DFT results

Task: estimate the PET-OMat-S (machine-learned potential) result for In2GaPBi2 (P3m1, no. 156).
Answer: volume 33.3 Å³ per atom

Q: What does PET-OMat-S (machine-learned potential) give for MgCu4Zn (F-43m)?
A: The volume is 13.8 Å³ per atom.